Simulation summary

Calculations on H3SBr in R3m (-3% uniaxial strain along [1-100]) with PBEsol+D4 yield an energy relative to the unstrained cell of 0.910 meV/atom and a uniaxial stress, positive in tension of -0.649 GPa.
With PET-MAD-S 1.6 (machine-learned potential), we obtain for FrCs₂I₃Br₆ in #12 a shear modulus (Hill average) of 6.78 GPa, a Young's modulus (Hill average) of 17.20 GPa, a Poisson's ratio (Hill average) of 0.269, a longitudinal speed of sound in a polycrystal of 2.148 km/s, a transverse speed of sound in a polycrystal of 1.208 km/s and an elastic Debye temperature of 116.8 K.
With PET-OMat-S (machine-learned potential), we obtain for MgY2Rh2 in Immm (at 1.5 GPa) a volume of 21 Å³/atom.
Calculations on DyMn₂O₆ in #162 with HSE06 (remark: not the ground state; doubtful: the cell isn't fully relaxed) yield a calculated band gap of 1.3 eV.
Calculations on Hg₅S₄Te in #119 with PBEsol yield a lowest optical phonon at the zone centre (negative if imaginary) of 12.62 cm⁻¹, a mean lattice thermal conductivity at 300 K of 0.572 W/(m K), a lattice thermal conductivity across the c axis at 300 K of 0.627 W/(m K) and a mean lattice thermal conductivity at 300 K with a single isotope of each element of 0.573 W/(m K).
With AM05, we obtain for In₂Al₅Sb₄As₃ in #160 a hole mass (harmonic mean over directions) of 0.118 m_e.
With PET-OMat-S (machine-learned potential), we obtain for Hf2RuCu in Fm-3m a lowest optical phonon at the zone centre (negative if imaginary) of 101.7 cm⁻¹.
Calculations on Ti₂Ag in #139 with HISS yield a density of states within about 0.2 eV of the Fermi level of 0.348 states/eV per atom and a mean Fermi velocity of 5.759 10⁵ m/s.
With MS-B86bl, we obtain for InSbO3 in R3m an energy of formation of -1.3 eV/atom.
Calculations on VRuIr₆ in #123 with SCAN yield a density of states within about 0.2 eV of the Fermi level of 0.746 states/eV per atom.
Calculations on W₄NbMo₃ in #8 with SevenNet-l3i5 (machine-learned potential) yield a transverse speed of sound in a polycrystal of 2.191 km/s and an elastic Debye temperature of 290.8 K.
With rMS-RPBEl, we obtain for Ta₂FeCoNi₄ in #65 (remark: doubtful: it includes the strain energy of another functional's geometry) an energy of formation of -0.3 eV/atom.
Calculations on Cd₂ScBiO₆ in #146 with MACE-MPA-0 (machine-learned potential) yield a shear modulus (Hill average) of 55.48 GPa, a Young's modulus (Hill average) of 147.0 GPa, an elastic constant C11 of 235.7 GPa, an elastic constant C12 of 123.6 GPa, an elastic constant C13 of 97.57 GPa and an elastic constant C33 of 172.6 GPa.
With r2SCAN+D3(BJ), we obtain for Hf₃SSe₅ in #156 a volume of 25 Å³/atom.
With PBEsol, we obtain for Hg₆S₂SeTe₃ in #156 a volume of 30 Å³/atom.
Calculations on RuCuP in #216 with HSE06 (remark: without LO-TO splitting) yield a top optical phonon of 360 cm-1.